First-principles data

rhombohedral AlLaO3, complex of a Si-for-Al substitution and a H interstitial (Si_{Al}–H_{i}), charge 0, C1 symmetry, atom: the defect's H, with 1 Al, 2 O and 2 La as neighbours / r²SCAN (remark: may depend on the cell's size and k-points) / on-site IFC along the stiffest principal axis (rest of the lattice fixed) 9.02 eV/Å² / middle eigenvalue of the on-site force-constant matrix with all other atoms held fixed 6.66 eV/Å² / on-site IFC (softest axis, other atoms fixed) 5.18 eV/Å² / harmonic ZPE(H) − ZPE(D) 73 meV
a-In-Zn-O (cation ratio In:Zn = 5:1), O atom (bonded to 3 In and 1 Zn; 3.39 Å from the defect) at an O vacancy (charge +2; the missing O was bonded to 3 In; nearest metals In at 2.5 Å, In at 2.6 Å, In at 2.6 Å, In at 3.4 Å and In at 3.4 Å) / r²SCAN (remark: such values missed their lab check; a learned potential made the glass) / electric quadrupole coupling constant C_Q of the O-17 nucleus 2.53 MHz / quadrupolar asymmetry parameter ηQ 0.50
single Co adatom at a close-packed step on vicinal V(110) / transition-state theory on PBEsol (remark: the same calculation in r2SCAN+rVV10 missed its lab check on barriers; the adatom is metastable, as it's lower once it enters or rearranges the surface; functionals disagree on its spin; the prefactor is assumed, and may be tenfold off) / per-path rate constant for interlayer exchange down the step at 25 °C 3e+08 s⁻¹ / per-path rate constant for interlayer exchange down the step at 100 °C 1.8e+09 s⁻¹ / per-path rate constant for interlayer exchange down the step at 250 °C 1.4e+10 s⁻¹ / per-path rate constant for interlayer exchange down the step at 400 °C 4.3e+10 s⁻¹
CuAu-type GaInAs2, Ir-for-Ga substitution (Ir_{Ga}), atomically ordered alloy, global-minimum geometry for each charge state q / r²SCAN (remark: the spin is unsure; not checked against measurements) / lowest eigenvalue of the elastic dipole tensor in charge state 0 (positive for lattice expansion) -4.3 eV / median of the three elastic dipole tensor eigenvalues for the defect with charge 0 (positive when the crystal tends to expand) 0.3 eV / largest principal value of the elastic dipole tensor in charge state 0 (positive for lattice expansion) 0.3 eV